DFT results

[GGA-PBE] germanium(IV) fluoride, free-standing 2D crystal: lowest optical phonon frequency at Γ (imaginary shown as negative) = 130.7 cm⁻¹